DFT results

Formula  Space group  Method  Volume [Å³/atom]
Sr$_3$Au$_2$In  No. 123  r²SCAN  29.5